Crystal; Symmetry; Case; Method; Remark; Result
clean (110) surface of tungsten; -; "reaction [CHO2]* + HfCp(NMe2)3 → NMe2* + [CHO2]Hf(C5H5)(NMe2)2* (HfCp(NMe2)3 = (cyclopentadienyl)tris(dimethylamido)hafnium) at a full inhibitor layer of HCOOH (bound by HCOOH → CHO2* + ½ H2; 7.4 per nm²), less one molecule per cell,, 10 Pa gas pressure, 1.48 nm² cell"; transition-state theory on rev-vdW-DF2//r2SCAN+rVV10; "not checked against measurements; an unconfirmed saddle; with estimated vibrations"; "log10(net TOF / s⁻¹) at 150 °C, without competing reactions -29.4; log10(net TOF / s⁻¹) at 250 °C, without competing reactions -25.1; log10(net TOF / s⁻¹) at 350 °C, without competing reactions -22.2"
amorphous indium gallium oxide with an atomic In:Ga ratio of 1:1; -; "O atom (bonded to 4 In; 3.78 Å from the defect) at interstitial H (charge -1; as a hydroxyl; nearest metals Ga at 2.3 Å, In at 2.5 Å, In at 2.8 Å, In at 3.1 Å and In at 3.4 Å)"; LAK on r2SCAN geometries; "such values missed their lab check; a learned potential made the glass; metals trap two of the electrons, and in HSE06 such forms are almost never as stable as charge +1; includes a lasting rearrangement of the glass"; nuclear quadrupole coupling constant C_Q of ¹⁷O -2.11 MHz
clean Si(111)-2×2 with adatoms; -; band of the antisymmetric deformation of GeH3 bonded to Si (2 modes per cell) at the reacting site after the step GeH4(g) → GeH3* + H* (at an adatom and the nearest rest atom (bare Si and bare Si)), simulation cell of 1.5 nm²; rev-vdW-DF2; "not checked against measurements; the product may have lower forms"; out-of-plane IR intensity per cell 0.1 km/mol
Ru monomer on Cu(100) with a quarter of the first-layer atoms replaced by Ge; -; -; r2SCAN+rVV10; "the adatom is metastable, as it's lower once it enters or rearranges the surface; functionals disagree on its spin; the added element's arrangement is assumed"; "shortest distance to an Ge atom at the most stable adsorption site 2.36 angstrom; vertical distance above the outermost atom of the clean surface, at the minimum-energy site 1.49 angstrom; Bader charge at the lowest-energy site -0.09 e; unsigned Hirshfeld spin moment of the adatom in its ground-state adsorption site 1.92 μ_B"
SiO₂ glass; -; reaction Si-O + HCl → Si-Cl + H-O of one molecule with one Si-O bond, at one 1.63 Å bond picked for a low product, with the attacked Si bonded to 4 O, and the leaving O to 2 Si at an angle of 143° to the bond, at the transition state; r2SCAN+rVV10; a learned potential made the glass; "QTAIM charge of the attacked Si center 3.20 e; q_Bader(leaving O) -1.54 e; QTAIM charge of the molecule's Cl atom -0.64 e; q_Bader(transferred H) 0.59 e"
t-phase Hf₀.₅Zr₀.₅O₂ (space group P42/nmc); -; Hf₁₆Zr₁₆O₆₄ SQS supercell, one configuration, matched to the polar phase's (101) plane at 0% biaxial strain, own lowest-energy orientation; LDA; not checked against measurements; "min(apc, bpc, cpc) 4.997 angstrom; intermediate-length cell edge in the pseudocubic setting 5.027 angstrom; maximum pseudocubic lattice parameter 5.119 angstrom"
gaseous Hf(NMe2)3(OiPr); -; name: tris(dimethylamido)(isopropoxo)hafnium; B2GP-PLYP-D3(BJ)//ωB97X-D3(BJ); "not checked against measurements; the ion is at best metastable"; "adiabatic electron affinity Eea -0.68 eV; anion vertical detachment energy 0.41 eV"
nickel monoaluminide (NiAl); #221; (3 2 1̄) face, miscut from (110), without reconstruction; RPBE on rescaled PBEsol geometries; not checked against measurements; E_vac − EF 4.44 eV
low-density non-crystalline InGaZnO₄ (mass density 5.53 g/cm³); -; "O atom (bonded to 1 In, 1 Ga and 2 Zn; 2.47 Å from the defect) at interstitial H (charge -1; as H on metal; nearest metals Zn at 1.6 Å, Zn at 1.7 Å, In at 3.2 Å, In at 3.4 Å and Zn at 3.4 Å)"; r²SCAN; "not checked against measurements; a learned potential made the glass; usually not the lowest form at this charge; without the cell's charged background, about 0.2 eV higher per unit of positive charge; with the core hole its sign may differ"; "ΔEB(O 1s, initial state) with respect to the pristine-film O average 0.04 eV; initial-state contribution to the O 1s binding energy shift, referenced to the same atom with no defect present 0.13 eV"
NaCl-type AlN with Er substituting 50% of the cations; -; zero stress, one Al₂₄Er₂₄N₄₈ special quasirandom structure (SQS); r²SCAN; not checked against measurements; a 4.589 angstrom
zirconium trialuminide (Al₃Zr); #139; vacancy-mediated Zr self-diffusion jump, tetragonal D0_23 cell, hop length 4 Å, hop vector (0, -1, 0) in units of the lattice vectors a, b, c; PBEsol; "not checked against measurements; may depend on the cell's size; the crystal distorts easily, so it may depend on the cell; another atom leaves its site on the way; the jump passes through an intermediate minimum"; migration barrier 5.43 eV
(101̄0)-oriented 180° domain wall in Al₀.₉₂₆Mg₀.₀₃₇Zr₀.₀₃₇N with the wurtzite structure; -; zigzag-type IDB*, one random solid-solution snapshot, N = 216 sites; LDA on r2SCAN+rVV10 geometries; not checked against measurements; "domain wall energy per unit area 234 mJ/m²; average activation energy per unit wall area for moving a flat domain wall by one step 462 mJ/m²"
4H-silicon carbide; -; substitutional copper on the silicon site (Cu_Si), 4H polytype, charge -2, spin 1/2, on the hexagonal site of Si, about Cs symmetry, nucleus: Si with 4 C at 1.81 to 1.91 Å, 3.06 Å from the atom with the most spin, mean of 2 alike; r2SCAN on HSE06 geometries; the isotropic part lacks core polarization; "isotropic hyperfine constant a(²⁹Si) -10.7 MHz; silicon-29 dipolar hyperfine coupling constant (A∥ − A_iso)/2 -0.81 MHz"
one absorbed water molecule (undissociated or split into a hydroxyl pair) in an amorphous oxide with cation ratio In:Ga:Zn = 1:3:6; -; at a site beside a void where it rests at charge 0 as two hydroxyls, with O bonded to Ga at 1.93 Å, Zn at 2.18 Å, In at 2.28 Å, and O bonded to Zn at 2.00 Å, Zn at 2.08 Å, Ga at 2.12 Å; HISS; "a learned potential made the glass; not checked against measurements, and a related check on crystals missed; one site in one model"; energy difference ΔE (two hydroxyls minus intact molecule) -0.56 eV
the gas-phase dissociation Y(OMe)3⁺ → Y(OMe)2 + OCH3⁺ (rearranged); -; -; ωB97M-V//ωB97X-D3(BJ); not checked against measurements; dissociation energy at 0 K 3.21 eV
In3AlAs4; P-43m; interstitial Co, an ordered alloy; r2SCAN+rVV10 with HSE06 band edges; "a lower state may be missing; spin-orbit coupling matters here, and is left out; less sure for a partly filled d or f shell; a charge may not be stable"; "trap level Et − Ev (+/2+) 0.20 eV; trap depth Ec − Et (+/2+) 0.84 eV"
O-precovered Ru(0001) (0.25 ML, hcp sites, 2×2); -; "C atom (in C9H15Pt; bonded to 3 C and Pt, and to Ru of the surface) of the adsorbed product of the step Pt(MeCp)Me3 → C9H15Pt* + H* (Pt(MeCp)Me3 dissociates at a C-H bond of the ring's methyl), surface concentration Γ = 0.99 nm⁻²"; r2SCAN ΔSCF on r2SCAN+rVV10 geometries; "not checked against measurements; the product may have lower forms"; "core-level C 1s binding-energy shift (relative to C bonded to 3 C and Pt in gaseous Pt(MeCp)Me3, after adding the adsorbate-free surface's work function) -0.55 eV; initial-state part of the C 1s shift (relative to C bonded to 3 C and Pt in gaseous Pt(MeCp)Me3, after adding the adsorbate-free surface's work function) 1.48 eV; final-state (screening) part of the C 1s shift (relative to C bonded to 3 C and Pt in gaseous Pt(MeCp)Me3, after adding the adsorbate-free surface's work function) -2.03 eV"
antipolar Pbca-Hf₀.₅Zr₀.₅O₂ with 6.25% of the host cations replaced by magnesium and 3.12% of the oxygen sites left vacant to compensate; -; zero stress, one Hf₁₅Zr₁₅Mg₂O₆₂ special quasirandom structure (SQS); HSE06 on r2SCAN+rVV10 geometries; not checked against measurements; calculated E_gap (counting any defect levels) 5.37 eV
the aqueous cleavage of the Ge-H bond of GeH(GeH3)2-H (a cluster model of germanium) by F⁻; -; 3 further explicit waters, etchant at 1 mol/L, direct path with no adduct; B3LYP-D4/C-PCM; "this method missed its lab check; ωB97M-V's barriers for Ge and SiGe are far above those from measured etch rates"; free-energy increase ΔG at 25 °C between the two states identified by ωB97M-V as setting the barrier 172.1 kJ/mol
amorphous InGaZnO_x (In/Ga/Zn molar ratio 2/1/3); -; "O atom (bonded to 3 In and 1 Ga; to 2 In and 1 Ga without the defect; 2.64 Å from the defect) at an O vacancy (charge 0; the missing O was bonded to 1 In, 1 Ga and 2 Zn; nearest metals Zn at 1.7 Å, In at 1.7 Å, Ga at 2.0 Å, Zn at 2.4 Å and Zn at 3.5 Å)"; r²SCAN; "not checked against measurements; a learned potential made the glass; it may ionize in a larger cell; includes a lasting rearrangement of the glass; with the core hole its sign may differ"; "ΔEB(O 1s, initial state) with respect to the pristine-film O average 0.70 eV; initial-state contribution to the O 1s binding energy shift, referenced to the same atom with no defect present 0.47 eV"
lone Mo adatom on an Mn-doped Mo(110) surface (1/4 of top-layer sites substituted); -; -; r2SCAN+rVV10; "not checked against measurements; the added element's arrangement is assumed"; "adatom migration barrier for hopping in the most favorable direction 0.399 eV; barrier for replacement of a surface-layer atom by the adatom (exchange process) 2.112 eV"
beta-silicon nitride; -; substitutional aluminum on the silicon site (Al_Si); r²SCAN; -; "number of unpaired spins in charge state 0 1; number of unpaired spins in charge state -1 0.0; local magnetic moment on the Al atom in charge state 0, within its PAW sphere -0.01 μ_B"
(100)-oriented TiN with 2.8 × 10¹⁴ oxygen atoms/cm² added to its bare surface; -; recoil ejection of TiO from the surface, COM kick to TiO along the outward normal, E_recoil = 7.482 eV, 5 Ti-N bonds to slab, group's Ti at depth 1.65 Å from topmost atom, A_cell = 0.71 nm², T = 0 K, one run; r2SCAN molecular dynamics; -; "strongest force attracting the TiO species back towards the surface 4.49 eV/Å; increase in TiO height at maximum force F_max 0.940 angstrom; polar angle of the TiO flight direction upon escape from the surface 0 °; lateral KE of the ejected TiO as it comes clear 0.00 eV; KE_rot + KE_vib of TiO as it clears the surface 0.00 eV; slab kinetic energy at the moment of TiO escape 0.32 eV"
polar orthorhombic (Pca21) HfO2 with La on 6.25% of the cation sites, Al on 6.25% of the cation sites and compensating vacancies on 3.12% of the O sites; -; stress-free, one quasi-random Hf28La2Al2O62 cell, single domain, axis 1 the long one and 3 along the polarization as counted from fluorite; HSE06; "not checked against measurements; the polar phase is strongly distorted"; "elastic constant C44 69 GPa; elastic constant C55 45 GPa; elastic constant C66 79 GPa"